Computed values

- Ta(NMe2)5 adsorbed on bare Mo(110), not dissociated, surface concentration 0.89E14 cm-2: r2SCAN+rVV10 (remark: partly dissociated, with a bond stretched by over 18%; at best metastable, as a reacted form is lower in r2SCAN+rVV10) shortest bond from adsorbate Ta to surface Mo 2.87 Å, shortest bond from adsorbate C to surface Mo 2.61 Å, shortest bond from adsorbate N to surface Mo 2.19 Å, shortest bond from adsorbate H to surface Mo 2.05 Å, largest change in Ta-N bond length on adsorption 0.484 Å, largest change in C-H bond length on adsorption 0.039 Å